DFT results

Ca2LaH7 in Imm2
functional: r2SCANh
calculated direct gap Eg^dir: 2.28 eV
mass per unit volume: 3.03 g/cm3
energy above the lowest-energy combination of other phases: 24 meV atom⁻¹